Simulation summary

antifluorite potassium telluride was studied in r2SCAN, where its electronic permittivity by r2SCAN equals 3.24.
LiAgBr2 (space group R-3m, No. 166) was studied in r2SCAN, where its electronic permittivity by r2SCAN equals 4.04.
Within r2SCAN, LiYSe2 (space group R-3m, No. 166) is found to have an electronic permittivity by r2SCAN of 6.08.
BiGaO3 (space group Cm, No. 8) was studied in r2SCAN, where its electronic permittivity by r2SCAN equals 5.07.
CsSb3O4I2 (space group P1, No. 1) was studied in r2SCAN, where its electronic permittivity by r2SCAN equals 4.60.
actinium chloride (space group P63/m, No. 176) was studied in r2SCAN, where its electronic permittivity by r2SCAN equals 3.27.
Within r2SCAN, zinc nitrate (space group R-3, No. 148) is found to have an electronic permittivity by r2SCAN of 2.89.
elpasolite Cs2NaLaF6 (space group Fm-3m, No. 225) was studied in r2SCAN, where its electronic permittivity by r2SCAN equals 2.24.
Within r2SCAN, ε-indium monoselenide is found to have an electronic permittivity by r2SCAN of 7.23. Measurements on InSe (phase not stated) find an electronic permittivity of 4.9 (along c).
Within r2SCAN, magnesium orthoborate (space group R-3c, No. 167) is found to have an electronic permittivity by r2SCAN of 2.85.
ZrSeS (space group P3m1) was studied in r2SCAN, where its electronic permittivity by r2SCAN equals 10.60.
Within r2SCAN, Sr2GaN2I (space group R-3m, No. 166) is found to have an electronic permittivity by r2SCAN of 4.17.
NaPb2Br5 (space group C2/c) was studied in r2SCAN, where its electronic permittivity by r2SCAN equals 4.93.
Within r2SCAN, AlTaO4 (space group I41md) is found to have an electronic permittivity by r2SCAN of 4.31.
Na5Sr4Nb7O24 (space group R3, No. 146) was studied in r2SCAN, where its electronic permittivity by r2SCAN equals 4.47.
cubic lutetium pyrogermanate was studied in r2SCAN, where its electronic permittivity by r2SCAN equals 4.10.
CsNbMoO6 (space group Cc, No. 9) was studied in r2SCAN, where its electronic permittivity by r2SCAN equals 4.62.
Within r2SCAN, Rb2PdSe2 (space group Immm, No. 71) is found to have an electronic permittivity by r2SCAN of 5.71.
Within r2SCAN, La3AgSiS7 (space group P63, No. 173) is found to have an electronic permittivity by r2SCAN of 6.50.
Within r2SCAN, ZnBr3Cl (space group Pmma) is found to have an electronic permittivity by r2SCAN of 3.79.
Within r2SCAN, InSiHS (space group P21/m, No. 11) is found to have an electronic permittivity by r2SCAN of 5.76.
Hf(CN2)2 (space group Pbcn) was studied in r2SCAN, where its electronic permittivity by r2SCAN equals 4.11.
Within r2SCAN, BaSrNH (space group R-3m, No. 166) is found to have an electronic permittivity by r2SCAN of 5.89.
Within r2SCAN, Y2GaSbO7 (space group Imma) is found to have an electronic permittivity by r2SCAN of 4.05.